DFT results

| Formula | Case | Functional | Remark | Harmonic wavenumber [cm-1] |
|---|---|---|---|---|
| amorphous InGaZnO₄ surface with 6.9 OH groups per nm² | band of the Ga-O stretch of OH bonded to Ga (mixed with the bend of OH bonded to two Zn; the lower in wavenumber of 2 such; one mode per cell), supercell cross-section 1.2 nm² | r2SCAN+rVV10 | such values missed their lab check in r2SCAN+rVV10; one small patch, and a learned potential made the glass | 633 |